First-principles data

RbLi4La (P6/mmm) | PBEsol | volume per atom: 35.1 Å3/atom
HfZrO4 (Pc), (010) surface, 10.5 Å film | HSE06 (remark: doubtful: the cells may differ in a second way, such as a distortion that only some of them made, so their differences needn't come from the stated change) | ionization potential: 8.26 eV